{"formula": "Si(100)-(2×1), with one Br on each dimer atom", "case": "recoil ejection of Si from the surface, kick along the outward normal to the Si atom, which has 4 Si-Si bonds to the surface and lies 3.31 Å below the highest atom, 1.18 nm² cell at 0 K", "xc": "HSE06 on r2SCAN geometries", "remark": "the same calculation in r2SCAN missed its lab check on differences between elements' cohesive energies", "ΔE for removal of neutral Si to infinity (all atoms frozen) [eV]": 9.00}
{"formula": "amorphous HfO₂ with no surface termination", "case": "recoil ejection of Hf from the surface, primary knock-on atom Hf, 1.85 Å deeper than the outermost atom, 5 Hf–O bonds to the slab, directed along the normal toward vacuum, 1.19 nm² cell, 0 K", "xc": "HSE06 on r2SCAN geometries", "remark": "not checked against measurements; a learned potential made the glass", "ΔE for removal of neutral Hf to infinity (all atoms frozen) [eV]": 23.29}
{"formula": "molybdenum (110) (clean starting surface, added hydrogen coverage 10.7 nm⁻²)", "case": "recoil ejection of MoH from the surface, MoH kicked as a unit along the outward surface normal, shared ligands included, bound by 10 Mo-Mo, 2 Mo-H and 2 H-Mo bonds, Mo 1.06 Å below the topmost atom, 0.84 nm² supercell, T = 0 K", "xc": "PBEsol on r2SCAN geometries", "remark": "the same calculation in r2SCAN missed its lab check on differences between elements' cohesive energies", "energy cost of removing a neutral MoH group with both fragment and surface held rigid [eV]": 10.16}
{"formula": "HF-modified H:Si₀.₅Ge₀.₅(100)-(2×1) (3.3 added HF/nm², originally one H per dimer atom)", "case": "recoil ejection of H from the surface, PKA: H with 1 H–Ge bond to the surface, depth from topmost atom: 1.79 Å, direction: outward normal, cell: 1.22 nm², temperature: 0 K", "xc": "HSE06 on r2SCAN geometries", "remark": "not checked against measurements", "ΔE for removal of neutral H to infinity (all atoms frozen) [eV]": 3.17}
{"formula": "(100) surface of TiN, initially bare, where 8.4 N per nm² are each replaced by 2 O", "case": "recoil ejection of Ti from the surface, primary knock-on atom Ti, 0.61 Å deeper than the outermost atom, 4 Ti–O bonds to the slab, directed along the normal toward vacuum, 0.71 nm² cell, 0 K", "xc": "r2SCAN meta-GGA", "remark": "not checked against measurements; the free atom's calculated spin isn't the real one's", "ΔE for removal of neutral Ti to infinity (all atoms frozen) [eV]": 15.10}
{"formula": "initially bare α-Al2O3(0001), then modified (O replaced by 2 F: 0.7 per nm²)", "case": "recoil ejection of F from the surface, kick along the outward normal to the F atom, which has 3 F-Al bonds to the surface and lies 2.33 Å below the highest atom, 1.37 nm² cell at 0 K", "xc": "r2SCAN+rVV10 on r2SCAN geometries", "remark": "not checked against measurements", "ΔE for removal of neutral F to infinity (all atoms frozen) [eV]": 7.99}